| formula | case | method | remark | result |
|---|---|---|---|---|
| amorphous 5:1:3 indium-gallium-zinc oxide | O atom (bonded to 2 Ga and 1 Zn; 3.56 Å from the defect) at an O vacancy (charge 0; the missing O was bonded to 2 In, 1 Ga and 1 Zn; nearest metals In at 1.7 Å, In at 1.9 Å, Zn at 2.6 Å, Ga at 3.2 Å and Ga at 3.3 Å) | LAK on r2SCAN geometries | such values missed their lab check; a learned potential made the glass | oxygen-17 quadrupolar coupling C_Q -4.30 MHz |
| a-InGaO (In:Ga = 3:1) | O atom (bonded to 3 In and 1 Ga; to 2 In and 2 Ga without the defect; 3.57 Å from the defect) at an O vacancy (charge 0; the missing O was bonded to 2 In and 2 Ga; nearest metals Ga at 1.7 Å, In at 2.3 Å, Ga at 2.4 Å, In at 2.5 Å and Ga at 3.5 Å) | LAK on r2SCAN geometries | such values missed their lab check; a learned potential made the glass; the structure isn't a minimum in HSE06; it may ionize in a larger cell | oxygen-17 quadrupolar coupling C_Q -3.02 MHz |
| a-InGaO (In:Ga = 2:1) | O atom (bonded to 2 In and 1 Ga; 2.92 Å from the defect) at an O vacancy (charge 0; the missing O was bonded to 2 In and 2 Ga; nearest metals Ga at 1.6 Å, Ga at 1.7 Å, In at 2.6 Å, In at 2.8 Å and Ga at 3.4 Å) | r2SCAN | such values missed their lab check; a learned potential made the glass; includes a lasting rearrangement of the glass | oxygen-17 quadrupolar coupling C_Q 5.17 MHz; electric-field-gradient (EFG) asymmetry η 0.16 |
| a-InGaZnO4 at a low density of 4.75 g/cm³ | O atom (bonded to 1 In, 1 Ga and 2 Zn; 3.11 Å from the defect) at two interstitial H from a split H2 (charge 0; as one H on metal and a hydroxyl; the metals nearest to either H are In at 1.7 Å, Zn at 2.4 Å, Zn at 2.4 Å, In at 2.8 Å and Zn at 3.4 Å) | r2SCAN | such values missed their lab check; a learned potential made the glass; the structure isn't a minimum in HSE06 | oxygen-17 quadrupolar coupling C_Q -2.76 MHz; electric-field-gradient (EFG) asymmetry η 0.53 |